Q: What does PBEsol give for Mo6IrCu [Pm-3]?
A: The bulk modulus B0 is 280 GPa.

Task: estimate the HSE06 result for ZrInGa2 [I-4m2].
Answer: bulk modulus B0 100 GPa

Task: estimate the PET-OMAD-S (machine-learned potential) result for Ga6P3AsSb2 [P3m1].
Answer: bulk modulus B0 64 GPa

Task: estimate the PET-OMAD-S (machine-learned potential) result for VMo2 [I4/mmm].
Answer: bulk modulus B0 232 GPa

Task: estimate the r2SCAN result for ScCd2 [P6/mmm].
Answer: bulk modulus B0 70 GPa

Task: estimate the PBEsol result for RbZnSbI6 [P312].
Answer: bulk modulus B0 11 GPa

Q: What does rev-vdW-DF2 give for PtN2O2 [R-3m]?
A: The bulk modulus B0 is 42 GPa.

Task: estimate the PET-OMat-S (machine-learned potential) result for Pb3SiGe8 [P1].
Answer: bulk modulus B0 47 GPa

Q: What does PET-OMAD-S (machine-learned potential) give for Hf2Ti2CN [Cmmm]?
A: The bulk modulus B0 is 184 GPa.

Q: What does PET-MAD-S 1.6 (machine-learned potential) give for ordered Ga1.5Al1.5BSb4 [R3m]?
A: The bulk modulus B0 is 57 GPa.

Task: estimate the Stillinger-Weber (force field) result for Cd3ZnS2Te2 [P3m1].
Answer: bulk modulus B0 54 GPa

Q: What does r2SCAN give for HfPbO4 [Pmmm]?
A: The bulk modulus B0 is 188 GPa.